Calculated properties

## amorphous Ga-Zn oxide (Ga:Zn = 1:1), Ga atom (neighbours O at 1.83, 1.86 and 1.89 Å; H at 1.58 Å; nearest metal Zn at 2.98 Å; 1.58 Å from the defect) at an O vacancy holding one H (charge -1; as H on metal; the missing O was bonded to 2 Ga and 1 Zn; nearest metals Ga at 1.9 Å, Zn at 1.9 Å, Ga at 2.4 Å, Zn at 3.2 Å and Ga at 3.3 Å)
HSE06 ΔSCF on r2SCAN geometries results
remark: not checked against measurements; a learned potential made the glass; metals trap two of the electrons, and in HSE06 such forms are almost never as stable as charge +1; without the cell's charged background, about 0.2 eV higher per unit of positive charge
ΔBE(Ga 2p) relative to the Ga mean in the defect-free film: -0.24 eV

## amorphous In-Ga-Zn oxide (In:Ga:Zn = 1:2:1), Ga atom (neighbours O at 1.75, 1.83, 1.84 and 2.17 Å; nearest metal Ga at 2.77 Å; 2.64 Å from the defect) at an O vacancy (charge +2; the missing O was bonded to 3 Ga; nearest metals Ga at 2.5 Å, Ga at 2.6 Å, Ga at 2.8 Å, Zn at 3.5 Å and Ga at 3.6 Å)
r2SCAN ΔSCF results
remark: not checked against measurements; a learned potential made the glass; includes a lasting rearrangement of the glass; without the cell's charged background, about 0.2 eV higher per unit of positive charge
ΔBE(Ga 2p) relative to the Ga mean in the defect-free film: 0.44 eV

## amorphous In-Ga-Zn oxide (In:Ga:Zn = 2:2:1), Ga atom (neighbours O at 1.88, 1.88, 1.95, 1.99 and 2.02 Å; nearest metal Ga at 3.03 Å), defect-free, quenched sample 7
r2SCAN ΔSCF results
remark: not checked against measurements; a learned potential made the glass
ΔBE(Ga 2p) relative to the Ga mean in the defect-free film: -0.21 eV

## monoclinic Ga2O3, F_O, charge +1, on the O site with 3 Ga at 1.84 to 1.94 Å, atom: Ga with 3 O at 1.80 to 1.82 Å and 1 F at 1.93 Å, 1.9 Å from the defect
HSE06 ΔSCF on r2SCAN geometries results
remark: such values missed their lab check, which had only other elements
Ga 2p core-level shift relative to the same site in the perfect crystal: 1.02 eV
Ga 2p binding energy minus its site-averaged value in the defect-free lattice: 1.07 eV

## GaAs, V_As, charge +3, atom: Ga with 3 As at 2.39 Å, 3.0 Å from the defect
r2SCAN ΔSCF results
remark: such values missed their lab check, which had only other elements; one k-point can split like atoms by about 0.3 eV; less sure, as charge may have moved towards the hole
Ga 2p BE shift vs. pristine crystal: 1.19 eV
final-state term of the Ga 2p CLS (referenced to the defect-free bulk): -0.04 eV

## amorphous InGaZnO4 (cooled at 270 K/ps), Ga atom (neighbours O at 1.78, 1.86 and 1.90 Å; H at 1.60 Å; nearest metal Zn at 3.02 Å; 1.6 Å from the defect) at an O vacancy holding one H (charge +1; as H on metal; the missing O was bonded to 2 In and 2 Ga; nearest metals Ga at 1.9 Å, In at 2.2 Å, Ga at 2.6 Å, In at 2.8 Å and In at 3.5 Å)
LAK ΔSCF on r2SCAN geometries results
remark: not checked against measurements; a learned potential made the glass; without the cell's charged background, about 0.2 eV higher per unit of positive charge
ΔBE(Ga 2p) relative to the Ga mean in the defect-free film: -0.48 eV

## amorphous oxide with a metal composition of In:Ga:Zn = 1:1:2, Ga atom (with a share of the trapped electrons; neighbours O at 1.87, 1.87, 2.16 and 2.34 Å; nearest metal Ga at 2.68 Å; 1.59 Å from the defect) at an O vacancy (charge 0; the missing O was bonded to 2 Ga and 1 Zn; nearest metals Ga at 1.6 Å, Ga at 1.6 Å, Zn at 2.4 Å, Zn at 3.2 Å and Zn at 3.6 Å)
LAK ΔSCF on r2SCAN geometries results
remark: not checked against measurements; a learned potential made the glass
ΔBE(Ga 2p) relative to the Ga mean in the defect-free film: -0.17 eV

## amorphous oxide with a metal composition of In:Ga:Zn = 1:3:6, Ga atom (neighbours O at 1.83, 1.88 and 1.94 Å; H at 1.57 Å; nearest metal Zn at 3.04 Å; 1.57 Å from the defect) at an O vacancy holding one H (charge -1; as H on metal; the missing O was bonded to 1 Ga and 3 Zn; nearest metals Zn at 1.4 Å, Zn at 1.4 Å, Zn at 1.6 Å, Zn at 3.4 Å and Zn at 3.4 Å)
LAK ΔSCF on r2SCAN geometries results
remark: not checked against measurements; a learned potential made the glass; metals trap two of the electrons, and in HSE06 such forms are almost never as stable as charge +1; without the cell's charged background, about 0.2 eV higher per unit of positive charge
ΔBE(Ga 2p) relative to the Ga mean in the defect-free film: -0.27 eV

## CuAu-I ordered In0.5Ga0.5As in P-4m2, tetragonal, H_i-H_i pair, In and Ga in alternate (001) planes (the real alloy is mostly random), charge 0, atom: Ga with 4 As at 2.46 to 2.48 Å, 5.1 Å from the defect
PBEsol ΔSCF on r2SCAN geometries results
remark: such values missed their lab check, which had only other elements; one k-point can split like atoms by about 0.3 eV
Ga 2p BE shift vs. pristine crystal: -0.04 eV

## amorphous Al2O3 on amorphous InGaZn4O7, Ga atom (bonded to 4 O at 1.83 to 1.95 Å; at the interface) in a stack
r2SCAN ΔSCF on HSE06 geometries results
remark: atoms' shifts narrowly missed their lab check; one small model of the interface
Ga 2p BE shift (reference: mean peak position inside the amorphous InGaZn4O7 film): 0.96 eV

## amorphous oxide with a metal composition of In:Ga:Zn = 2:1:1, Ga atom (neighbours O at 1.82, 1.83, 1.85 and 1.98 Å; nearest metal In at 3.09 Å; 2.33 Å from the defect) at interstitial H (charge +1; as a hydroxyl; nearest metals Ga at 2.3 Å, Zn at 2.5 Å, In at 2.7 Å, Ga at 2.7 Å and Zn at 2.8 Å)
LAK ΔSCF on r2SCAN geometries results
remark: not checked against measurements; a learned potential made the glass; without the cell's charged background, about 0.2 eV higher per unit of positive charge
ΔBE(Ga 2p) relative to the Ga mean in the defect-free film: 0.35 eV

## amorphous oxide with a metal composition of In:Ga:Zn = 3:1:2, Ga atom (neighbours O at 1.87, 1.88, 1.91 and 2.08 Å; H at 1.77 Å; nearest metal In at 3.11 Å; 1.77 Å from the defect) at interstitial H (charge -1; as H on metal; nearest metals Ga at 1.8 Å, In at 1.8 Å, Zn at 2.9 Å, In at 3.0 Å and In at 3.3 Å)
HSE06 ΔSCF on r2SCAN geometries results
remark: not checked against measurements; a learned potential made the glass; usually not the lowest form at this charge; without the cell's charged background, about 0.2 eV higher per unit of positive charge
ΔBE(Ga 2p) relative to the Ga mean in the defect-free film: 0.21 eV

## amorphous indium-gallium oxide (1:1 In:Ga), Ga atom (neighbours O at 1.90, 1.96, 1.99 and 2.17 Å; H at 1.67 Å; nearest metal Ga at 3.05 Å; 1.67 Å from the defect) at an O vacancy holding one H (charge +1; as H on metal; the missing O was bonded to 1 In and 2 Ga; nearest metals Ga at 1.8 Å, Ga at 2.2 Å, In at 2.5 Å, Ga at 2.8 Å and In at 3.6 Å)
HSE06 ΔSCF on r2SCAN geometries results
remark: not checked against measurements; a learned potential made the glass; without the cell's charged background, about 0.2 eV higher per unit of positive charge
ΔBE(Ga 2p) relative to the Ga mean in the defect-free film: 0.02 eV

## amorphous indium-gallium oxide (3:1 In:Ga), Ga atom (neighbours O at 1.82, 1.87, 2.06 and 2.34 Å; H at 1.55 Å; nearest metal Ga at 2.87 Å; 1.55 Å from the defect) at an O vacancy holding two H (charge 0; as two H on metals; the missing O was bonded to 1 In and 2 Ga; nearest metals Ga at 1.9 Å, Ga at 2.0 Å, In at 2.3 Å, In at 3.2 Å and Ga at 3.2 Å)
r2SCAN ΔSCF results
remark: not checked against measurements; a learned potential made the glass
ΔBE(Ga 2p) relative to the Ga mean in the defect-free film: 0.03 eV

## amorphous indium-gallium oxide (1:5 In:Ga), Ga atom (neighbours O at 1.79, 1.88 and 2.00 Å; H at 1.53 Å; nearest metal Ga at 3.01 Å; 1.53 Å from the defect) at an O vacancy holding one H (charge +1; as H on metal; the missing O was bonded to 3 Ga; nearest metals Ga at 2.0 Å, Ga at 2.2 Å, Ga at 2.7 Å, Ga at 3.0 Å and Ga at 3.3 Å)
LAK ΔSCF on r2SCAN geometries results
remark: not checked against measurements; a learned potential made the glass; includes a lasting rearrangement of the glass; without the cell's charged background, about 0.2 eV higher per unit of positive charge
ΔBE(Ga 2p) relative to the Ga mean in the defect-free film: -0.34 eV

## amorphous oxide with a metal composition of In:Ga:Zn = 1:3:2, random atom, defect-free
HSE06 ΔSCF on r2SCAN geometries results
remark: not checked against measurements; a learned potential made the glass
avg. ΔBE(Ga 2p) (12 sites, vs. mean Ga BE of the defect-free film): -0.01 eV
Ga 2p core-level binding energy shift relative to the Ga average in the defect-free film (minimum over 12 sites): -0.56 eV
Ga 2p core-level shift (CLS) from the mean Ga 2p BE of the defect-free film, maximum across 12 sites: 0.34 eV
1-standard-deviation spread of the Ga 2p XPS chemical shift over 12 sites: 0.23 eV
avg. ΔBE(In 3d) (12 sites, vs. mean In BE of the defect-free film): -0.18 eV
In 3d core-level binding energy shift relative to the In average in the defect-free film (minimum over 12 sites): -0.51 eV

## a-Al2O3/a-In3GaZn2O8 stack, Ga atom (bonded to 4 O at 1.81 to 1.90 Å; 4.3 Å into the amorphous In3GaZn2O8 from the interface) in a stack
PBEsol ΔSCF on HSE06 geometries results
remark: atoms' shifts narrowly missed their lab check; one small model of the interface
Ga 2p BE shift (reference: mean peak position inside the amorphous In3GaZn2O8 film): 0.18 eV
initial-state component of the gallium 2p chemical shift from the mean peak position inside the amorphous In3GaZn2O8: 0.17 eV
Ga 2p binding-energy shift due to final-state effects (reference: average line inside the amorphous In3GaZn2O8 film): 0.01 eV

## amorphous In-Ga-Zn oxide (In:Ga:Zn = 3:1:1), Ga atom (with a share of the trapped electrons; neighbours O at 1.92, 1.93 and 1.99 Å; nearest metal In at 2.96 Å; 1.58 Å from the defect) at an O vacancy (charge 0; the missing O was bonded to 2 In and 1 Ga; nearest metals Ga at 1.6 Å, In at 1.9 Å, In at 2.6 Å, In at 3.5 Å and In at 3.7 Å)
HSE06 ΔSCF on r2SCAN geometries results
remark: not checked against measurements; a learned potential made the glass; it may ionize in a larger cell
ΔBE(Ga 2p) relative to the Ga mean in the defect-free film: -0.47 eV

## Al2O3-on-GaN heterostructure with (0001) substrate orientation, Ga atom (bonded to 4 N at 1.94 to 1.95 Å; 6.1 Å into the GaN from the interface at the Ga face (0001) of GaN) in a stack
HSE06 ΔSCF results
remark: atoms' shifts narrowly missed their lab check; one small model of the interface; the glass has partly ordered
Ga 2p core-electron binding energy shift (ΔCEBE), with the GaN interior average set to zero: 0.00 eV

## amorphous oxide with a metal composition of In:Ga:Zn = 1:4:1, Ga atom (neighbours O at 1.93, 1.95, 1.98 and 2.02 Å; H at 1.56 Å; nearest metal Ga at 3.01 Å; 1.56 Å from the defect) at interstitial H (charge -1; as H on metal; nearest metals Ga at 1.6 Å, Zn at 2.5 Å, Ga at 2.7 Å, In at 2.9 Å and In at 3.3 Å)
LAK ΔSCF on r2SCAN geometries results
remark: not checked against measurements; a learned potential made the glass; usually not the lowest form at this charge; without the cell's charged background, about 0.2 eV higher per unit of positive charge
ΔBE(Ga 2p) relative to the Ga mean in the defect-free film: -0.30 eV

## GaP, As_Ga, charge 0, atom: Ga with 4 P at 2.36 Å, 3.9 Å from the defect
PBEsol ΔSCF on r2SCAN geometries results
remark: such values missed their lab check, which had only other elements
Ga 2p BE shift vs. pristine crystal: 0.04 eV

## a-Al2O3/β-Ga2O3(-201), Ga atom (bonded to 4 O at 1.77 to 2.08 Å; 5.0 Å from the defect's centre; 0.1 Å into the β-Ga2O3 from the interface) at an O vacancy with added H (charge +3; 4.6 Å into the β-Ga2O3 from the interface) in a stack
HSE06 ΔSCF results
remark: atoms' shifts narrowly missed their lab check; one small model of the interface; the glass has partly ordered; includes a wider rearrangement of the stack; atoms move off their sites; the passivant doesn't stay bonded at the defect
core-level Ga 2p binding-energy shift (relative to the mean line inside the β-Ga2O3 without the defect): 1.19 eV

## a-Al2O3/a-InGa3Zn2O8 stack, Ga atom (bonded to 5 O at 1.94 to 2.06 Å; 0.7 Å into the amorphous Al2O3 from the interface) in a stack
HSE06 ΔSCF results
remark: atoms' shifts narrowly missed their lab check; one small model of the interface; includes this model's interface dipole
Ga 2p BE shift (reference: mean peak position inside the amorphous InGa3Zn2O8 film): 0.40 eV

## amorphous oxide with a metal composition of In:Ga:Zn = 2:1:2, Ga atom (neighbours O at 1.85, 1.89 and 1.94 Å; H at 1.54 Å; nearest metal Ga at 2.99 Å; 1.54 Å from the defect) at an O vacancy holding one H (charge +1; as H on metal; the missing O was bonded to 1 In and 2 Ga; nearest metals Ga at 2.1 Å, Ga at 2.4 Å, In at 2.7 Å, Zn at 3.2 Å and Zn at 3.2 Å)
HSE06 ΔSCF on r2SCAN geometries results
remark: not checked against measurements; a learned potential made the glass; without the cell's charged background, about 0.2 eV higher per unit of positive charge
ΔBE(Ga 2p) relative to the Ga mean in the defect-free film: 0.13 eV